Simulation summary

RbUSe2F (P21/m, no. 11) was studied in r²SCAN+rVV10, where its 4p-projected electron count per Se site in the occupied bands equals 4.6, its occupied Se 4p band center relative to the valence band maximum equals -2.37 eV, its 2p-projected electron count per F site in the occupied bands equals 5.4 and its occupied F 2p band center relative to the valence band maximum equals -6.18 eV.